Calculated properties

Formula  Space group  System  Method  Remark  Result
intermetallic CrRu2  C2/m  under biaxial strain of +2.4% in the (001) plane  PET-OMat-S (machine-learned potential)  -  strain energy per atom 20.63 meV/atom; mean in-plane stress σ_∥ (positive = tensile) 10.04 GPa
C16H24F4CuN2  C2  -  N12  doubtful: it includes the strain energy of another functional's geometry  enthalpy of formation -0.39 eV/atom
yttrium molybdenum carbide (Y2Mo2C3)  C2/m  -  AM05  -  density of states N(E) averaged over approximately E_F ± 0.2 eV 0.312 states/eV per atom
ReSeTe  P63mc  -  PET-OMat-S (machine-learned potential)  doubtful: it includes the strain energy of another functional's geometry  enthalpy of formation 0.05 eV/atom
Sn4AtI7  Cm  -  DFT-LDA  -  calculated smallest direct gap 1.430 eV
titanium tungsten oxide (Ti2W3O12)  Pbcn  -  CHGNet 0.3.0 (machine-learned potential)  without LO-TO splitting  highest Γ-point phonon frequency 764 cm⁻¹
Sr2ScAuO6  Fm-3m  -  SCAN  doubtful  direction-averaged hole mass m_h (harmonic mean) 2.310 m_e
intermetallic ScPd2Ga4  R-3m  -  PET-OMAD-S (machine-learned potential)  -  V/N 16.4 Å3/atom